DFT results

compound  space group  case  theory  remark  result
conversion of surface-bound cyclo[C(CHCH3)CHCHCHCH] to cyclo[C(CHCH2)CHCHCHCH] by O adatoms, with OH* as co-product, on Ir(111)  -  -  RPBE//rev-vdW-DF2  a lower path, on which other bonds change too, may exist  E_a relative to separately adsorbed reactants 1.62 eV
β-Si3N4(0001) terminated with 6.0 NH2/nm² and 6.0 NH/nm²  -  etch step (*N)2SiF2 + H2(g) → (*N)SiHF2 + *NH (H2 breaking the Si-N back bond; once the site has reacted with 1 HF; the site also has a dative bond to *NH2), 1.50 nm² surface cell  HSE06-D3(BJ)//r2SCAN+rVV10  not checked against measurements; other bonds change too  reaction energy from the separated reactants to the product 0.02 eV; reaction energy ΔE = E(product) − E(separated reactants), most favorable site found -0.01 eV
an extra Re atom in amorphous Ta36Si14N50  -  relaxed from the largest voids, mean over sites  DFT-r2SCAN  a learned potential made the glass  q_Bader(Re) at the lowest-barrier saddle point 0.43 e; Bader volume of Re at the saddle point of the lowest-barrier hop 17.7 Å^3; local moment on the Re atom at the top of the lowest migration barrier 0.3 μ_B; shortest interatomic distance to Re at the saddle point of the minimum-barrier jump 2.03 angstrom
bare Ru(0001)  -  reaction N2H4 → NHNH2* + H* (dissociative adsorption), 1.01 nm² cell  r2SCAN+rVV10  this method missed its lab check on barriers  E_a (relative to the adsorbed state) 0.93 eV; ΔE_TS with reactants at infinite separation as reference -0.96 eV; reverse barrier height E_b,rev 1.73 eV
alpha-quartz SiO2  P3221  N on O's site next to P on Si's site, charge 0, atom: N with 1 P at 1.52 Å and 1 Si at 1.65 Å, part of the defect  HSE06 ΔSCF on r2SCAN geometries  such values missed their lab check  N 1s core-level shift with respect to N_O in the -1 charge state 2.53 eV
AlH2I(ads) → AlHI(ads) + H(ads) on RhAl(110) with mixed Al/Rh termination  -  -  rev-vdW-DF2  this method missed its lab check; a bond is so stretched that an adsorbate may be little more than its pieces  activation energy from the adsorbed reactant 0.01 eV
(-111)-oriented twin boundary within monoclinic HfO2  -  -  DFT-PBEsol  from thin grains and few k-points, so it can be tenths of an eV off; the two grains' band edges are offset, which narrows the gap  highest occupied level minus bulk valence band maximum -0.03 eV; lowest empty level referenced to the bulk CBM 0.19 eV
amorphous In-Ga-Zn oxide (In:Ga:Zn = 4:2:3)  -  In atom (bonded to 5 O; 3.35 Å from the defect) at an O vacancy (charge +2; the missing O was bonded to 1 In, 1 Ga and 1 Zn; nearest metals Zn at 2.2 Å, In at 2.2 Å, Ga at 2.3 Å, Zn at 3.3 Å and In at 3.4 Å)  LAK on r2SCAN geometries  such values missed their lab check, which had only other elements; a learned potential made the glass  ¹¹⁵In quadrupolar coupling constant C_Q 155 MHz
five-coordinate site of α-AlF3(01-12)  -  reaction Al* + F* + HI(g) → AlI* + HF(g) at a top Al atom (originally bonded to 5 F), 1.92 nm² surface cell  rev-vdW-DF2//r2SCAN+rVV10  not checked against measurements; a state may be metastable  ligand-uptake reaction energy 1.00 eV
the gas-phase dissociative ionization e⁻ + PhNMe2 → C8H10N (SMILES [CH2]N(C)c1ccccc1) + H⁺ + 2 e⁻  -  parent molecule: N,N-dimethylaniline  PBE0-D3(BJ)//ωB97X-D3(BJ)  -  thermochemical threshold at 0 K 17.31 eV
monoclinic hafnium zirconate  Pc  C-on-O substitution paired with a C-on-O substitution, polar orthorhombic phase, Hf and Zr in alternate (001) planes, charge +2, at a 3-fold site of O, C1 symmetry, atom: one of the defect's two C, with 1 C, 2 Hf and 1 Zr as neighbours  DFT-r2SCAN  -  Einstein wavenumber ν̃_E in the stiffest direction with the remaining atoms held fixed 1356 cm-1; single-atom vibrational frequency along the axis of intermediate stiffness with all other atoms frozen 583 cm-1; lowest vibrational wavenumber from the single-atom partial Hessian (all other atoms frozen) 349 cm-1
clean Co(0001) vs. SiOCH modelled as methylated a-SiO2 with 2.8 Si-CH3/nm² and 1.4 OH/nm²  -  initial uptake of tricarbonyl(2,3-dimethylbutadiene)ruthenium with no inhibitor, precursor partial pressure 10 Pa  transition-state theory on rev-vdW-DF2//r2SCAN+rVV10 (no better than guessing on published processes)  this method missed its lab check on sticking probabilities; first steps on ideal surfaces, not a film's selectivity; one patch of a glass that a learned potential made; the limits are for a further step that takes 1 s or no time; the slab may have a lower form; this approach missed its lab check on selectivity; uptake on Co(0001) may be too high; uptake on SiOCH may be too low  lower limit of log10 r_uptake(Co(0001)) − log10 r_uptake(SiOCH) at 250 °C 12.6; lower limit of log10 r_uptake(Co(0001)) − log10 r_uptake(SiOCH) at 350 °C 11.6; upper bound for the uptake rate on Co(0001) relative to that on SiOCH, as log10, at 250 °C 15.0; upper bound for the uptake rate on Co(0001) relative to that on SiOCH, as log10, at 350 °C 14.0
the aqueous reaction Br2 + GaCl2(AsH2)(H2O) → AsH2Br + GaBrCl2(H2O)  -  undissociated molecules at 1 mol/L in pure water, no explicit solvent  PBE0-D3(BJ)/SMD//B3LYP-D4  checked against only a few measurements  reaction Gibbs energy Δ_rG at 25 °C -199.2 kJ/mol
the reaction CCHCHCHCC* + O* → CCCHCHCC* + OH* on Mo(321)  -  -  harmonic transition-state theory on rev-vdW-DF2  this method missed its lab check on barriers  200 °C forward rate constant per site at unit coverages, log10(k/s⁻¹) -3.0; 300 °C forward rate constant per site at unit coverages, log10(k/s⁻¹) -0.1; 400 °C forward rate constant per site at unit coverages, log10(k/s⁻¹) 1.8; log10 of the reverse rate constant in s⁻¹ at 300 °C, per site at unit coverages 4.6
wurtzite aluminium nitride  -  N vacancy paired with a B-on-Al substitution, lowest formation energy configuration for each q  DFT-HSE06  not checked against measurements  relaxation volume in charge state 0 -8.7 Å^3; rate of change of formation energy with (001) in-plane biaxial tensile strain at charge 0 138 meV/%; dE_f/dε for uniaxial stress ∥ [100] (ε > 0 in tension, q = 0, min. over orientations) 7 meV/%; dE_f/dε for uniaxial stress ∥ [100] (ε > 0 in tension, q = 0, max. over orientations) 133 meV/%
(11-20)-plane 180° domain wall of wz-Al0.583Sc0.417N  -  armchair domain wall, single random-alloy snapshot (240 sites)  r2SCAN+rVV10  -  unit-cell edge a of a single domain 3.317 angstrom; monodomain lattice parameter c 4.935 angstrom
interstitial H in amorphous In-Ga-Zn oxide (In:Ga:Zn = 1:1:2)  -  mean over sites, Fermi level at the conduction band minimum, against ½H2  DFT-r2SCAN  a learned potential made the glass; not checked against measurements; some of its traps are shallow in r2SCAN, and may ionise in a larger cell  formation energy of the defect in the -1 charge state 0.76 eV
the gas-phase dissociative ionization e⁻ + InH(OEt) → InH⁺ + OEt + 2 e⁻  -  -  ωB97M-V//ωB97X-D3(BJ)  not checked against measurements; a structure keeps a stray imaginary mode  thermochemical threshold at 0 K 9.78 eV
lithium–ruthenium neutral-atom pair in isolation  -  lowest state found, E_int/V_nn, with V_nn the nuclear repulsion energy  scalar-relativistic r2SCAN  not checked against measurements  V(r)/[Z₁Z₂e²/(4πε₀r)] at a separation of 0.1 Å 0.472; V(r)/[Z₁Z₂e²/(4πε₀r)] at a separation of 0.125 Å 0.407; V(r)/[Z₁Z₂e²/(4πε₀r)] at a separation of 0.15 Å 0.353; V(r)/[Z₁Z₂e²/(4πε₀r)] at a separation of 0.2 Å 0.276; V(r)/[Z₁Z₂e²/(4πε₀r)] at a separation of 0.25 Å 0.224; V(r)/[Z₁Z₂e²/(4πε₀r)] at a separation of 0.3 Å 0.183
aqueous conversion of [Y(HO2)(H2O)6]²⁺ (distorted dodecahedral, singlet, ligand bound by 1 O and 1 OH, protonated at coordinated O) to [Y(HO2)(H2O)7]²⁺ (dodecahedral, singlet, ligand bound by 1 O, protonated at O)  -  balanced by liquid water; ligand, in any protonation state: peroxide  PBE0-D3(BJ)/SMD//B3LYP-D4 with no outer waters  not checked against measurements  ΔG°(25 °C) 17.7 kJ/mol
gas-phase dissociation MoO(acac) → MoO + acac  -  acac: acetylacetonato  B2GP-PLYP-D3(BJ)//ωB97X-D3(BJ)  not checked against measurements; a ground state's spin is unsure  bond dissociation energy at 0 K 5.34 eV
gas-phase dissociative ionization e⁻ + AlMe2(StBu) → AlMe(StBu)⁺ + CH3 + 2 e⁻  -  -  ωB97M-V//ωB97X-D3(BJ)  not checked against measurements  thermochemical threshold at 0 K 9.44 eV
the aqueous cleavage of the Si-Br bond of SiH3-Br by water (helped by HF)  -  3 further explicit waters, etchant at 1 mol/L, an alternative to the lowest path found, associative path  r2SCAN-D4/SMD//B3LYP-D4  this method missed its lab check  ΔG‡(25 °C, largest rise from reactants or any earlier minimum) 43.5 kJ/mol
TiN(111) with a complete O monolayer at the would-be N positions and 1/3 ML of H bound to O  -  surface O atom (bonded to 3 Ti, and to Hf of the adsorbate; 0.1 Å above the adsorbate-free surface's top heavy atom) beside intact adsorbed Hf(OMe)4, coverage = 1.08/nm2  RPBE ΔSCF on r2SCAN+rVV10 geometries  its lab check passed, but had no case like this; an idealized termination  Fermi-referenced O 1s XPS binding energy calibrated to a single measured peak 530.80 eV